Calculated properties

Calculations on an In atom (bonded to 4 O; 3.84 Å from the defect) at an O vacancy holding two H (charge 0; as two H on metals; the missing O was bonded to 2 Ga and 1 Zn; nearest metals Ga at 1.9 Å, Zn at 2.1 Å, Ga at 2.2 Å, In at 3.4 Å and Ga at 3.7 Å) in reduced-density amorphous InGaZnO4 (ρ = 5.24 g cm⁻³) with DFT-r2SCAN (remark: such values missed their lab check, which had only other elements; a learned potential made the glass) yield an indium-115 quadrupolar coupling C_Q of 350 MHz and an electric field gradient asymmetry parameter of 0.39.